We ran HSE06 ΔSCF on r²SCAN geometries on a Zn atom (neighbours O at 1.99, 2.00 and 2.17 Å; H at 1.73 Å; nearest metal Zn at 2.72 Å; 1.73 Å from the defect) at an O vacancy holding one H (charge -1; as H on metal; the missing O was bonded to 2 In and 2 Zn; nearest metals Zn at 1.8 Å, In at 2.1 Å, Zn at 2.1 Å, In at 2.4 Å and Ga at 3.3 Å) in amorphous InGaZnO4 (cooled at 270 K/ps) (remark: not checked against measurements; a learned potential made the glass; it may ionize in a larger cell; metals trap two of the electrons, and in HSE06 such forms are almost never as stable as charge +1; without the cell's charged background, about 0.2 eV higher per unit of positive charge) and found that its Zn 2p chemical shift in binding energy, referenced to the average of all Zn sites in the defect-free film is 0.19 eV.